r2SCAN+D4 gives ordered Cd0.2Zn0.8Te (R3m) an electron effective mass of 0.11 m_0.
SevenNet-l3i5+D3(BJ) (machine-learned potential) gives CdAg2SiSe4 (I-42m) (-0.5% uniaxial strain along [001]) a strain energy per atom of 0.048 meV per atom and a stress along the uniaxial loading direction (positive for tension) of -0.115 GPa.
HSE06 predicts that CrTiWN3 (P3m1) has a computed E_g of 0.0 eV.
PET-OMat-S (machine-learned potential) predicts that Fe2Mn3Ni intermetallic (C2/m) (on the lattice of Fe2Pd3Ni) (remark: without LO-TO splitting) has a highest Γ-point phonon frequency of 217 cm-1.
r2SCAN gives Na2Pd3O4 (Immm) (+2% uniaxial strain along [001]) an atomic volume of 12 A^3/atom.
PBEsol predicts that the scandium vanadium aluminum nitride Sc2VAlN (P4/mmm) has a softest optical mode frequency at q = 0 (negative if unstable) of 165.0 cm-1.
MACE-MPA-0 (machine-learned potential) gives AlHf4C2Te (P-6m2) a formation enthalpy of -0.8 eV atom⁻¹.
MS1 predicts that Er2SbO2 (I4/mmm) has a near-Fermi-level density of states (DOS, window half-width ≈ 0.2 eV) of 0.506 states/eV per atom, a spin polarisation near the Fermi level of -76.56 % and a maximum spin magnetic moment on a single atom of 2.861 Bohr magnetons.
r2SCAN+rVV10 predicts that the lithium manganese chloride LiMnCl6 (C2/m) has a magnetization M of 0.2 μ_B/atom.
r2SCAN predicts that Cs3RbI4 (Cmmm) has an electron effective mass of 0.36 m_0.
PBEsol predicts that the lutetium palladium silicide Lu2Pd2Si (Immm) has a softest optical mode frequency at q = 0 (negative if unstable) of 93.22 cm-1.
r2SCAN predicts that Fe6BSi2 (P-62m) has a magnetization M of 1.5 μ_B/atom.
HSE06 gives ordered InGa0.5Al0.5Sb0.5As2.5 (Cm) a hole effective mass (harmonic mean over directions) of 0.442 m_0.
PBEsol predicts that RhCd2 intermetallic (P4/mmm) has an atomic volume of 20 A^3/atom.
PBEsol gives Ir2RhNi intermetallic (I-4m2) (remark: without LO-TO splitting) a highest Γ-point phonon frequency of 236 cm-1.
PBEsol+DMFT predicts that LuAlNb2O8 (Cm) (on the lattice of LuGaNb2O8) has a computed E_g of 4.3 eV.
HSE06 gives Lu2GeMoO8 (I-4) an atomic volume of 12 A^3/atom.
r2SCAN+rVV10 gives TaNiCo3Cu intermetallic (R3m) a magnetization M of 0.7 μ_B/atom.
rVV10 gives TlCdFCl2 (P21/m) (remark: without LO-TO splitting) a highest Γ-point phonon frequency of 338 cm-1.
r2SCAN+D4 predicts that ordered Rb0.5Na0.5BeP (P4mm) (remark: doubtful) has a static k value of 11.
PET-OMAD-S (machine-learned potential) predicts that the rubidium iodide RbI2 (I4/mmm) has a softest optical mode frequency at q = 0 (negative if unstable) of 15.02 cm-1.
PBEsol gives HfNb2 intermetallic (Cmcm) (on the lattice of TiNb2) a softest optical mode frequency at q = 0 (negative if unstable) of 81.73 cm-1.
r2SCAN+D3(BJ) gives the barium vanadium bismuth oxide BaVBiO6 (P312) an atomic volume of 15 A^3/atom.
r2SCAN predicts that SnZnLi2S2Se2 (C2) has a crystal density of 3.835 g cm⁻³, a ⟨d_NN⟩ of 2.407 angstrom, a lattice constant a of 13.01 angstrom, a length of lattice vector b of 5.566 angstrom, a lattice parameter c of 5.553 angstrom and a cell angle beta (conventional cell) of 115.2 degrees.